DFT results

We ran DFT (r2SCAN) on ZrCs3OF5 [I4mm] and found that its m*h,∥c is 0.66 m_0.

We ran r2SCAN+U on MnLi4O4 [P-1] and found that its effective mass of holes at an angle of 5° to [01−1] is 1.7 m_0, its effective hole mass along a direction 8° from the a axis is 4.0 m_0 and its effective mass of holes at an angle of 22° to [1−1−1] is 8.1 m_0.

When C10H13NO6 [P1] is calculated with r2SCAN+rVV10, the effective mass of holes at an angle of 3° to [110] is 4.5 m_0 and the effective mass of holes at an angle of 10° to [1−10] is 6.3 m_0.

When Cs6BrCl5 [C2/m] is calculated with r2SCAN+rVV10, the hole effective mass along [10−1] is 2.0 m_0.

We ran DFT (r2SCAN) on GdDyCu2O2Se2 [P4mm] and found that its hole eff. mass (ab plane) is 0.62 m_0 and its m*h,∥c is 3.0 m_0.

When Pu3NiTl2O12 [C2/m] is calculated with DFT (r2SCAN), the effective hole mass along a direction tilted 25° from the normal to the a–b plane is 2.1 m_0, the b-axis hole effective mass is 5.0 m_0 and the effective mass of holes at an angle of 4° to [10−1] is 8.4 m_0.

When InNaTeS [Cc] is calculated with r2SCAN+rVV10, the effective hole mass along a direction tilted 19° from the normal to the a–b plane is 0.45 m_0, the b-axis hole effective mass is 1.1 m_0 and the effective hole mass along a direction 19° from the a axis is 2.8 m_0.

When Cs3PaF8 [I4/mmm] is calculated with DFT (r2SCAN), the hole eff. mass (ab plane) is 26 m_0.

As measured, AlCuS2 (I-42d) has a hole mass of 1.1 m_e (single crystal, heavy holes, topmost valence band V1, from exciton translation mass 1.0-1.3, exciton reflectivity analysis). We ran DFT (r2SCAN) on CuAu-ordered AlCuS2 and found that its hole eff. mass (ab plane) is 1.1 m_0 and its m*h,∥c is 1.3 m_0.

When TiCaO3 [Imma] is calculated with DFT (r2SCAN), the a-axis hole mass mh,a is 1.2 m_0, the m*h,∥c is 1.3 m_0 and the b-axis hole effective mass is 19 m_0.

When NiNaIO6 [P312] is calculated with DFT (r2SCAN), the hole eff. mass (ab plane) is 6.0 m_0 and the m*h,∥c is 6.8 m_0.

We ran DFT (r2SCAN) on GeSi3 [P-4m2] and found that its hole eff. mass (ab plane) is 0.29 m_0 and its m*h,∥c is 0.30 m_0.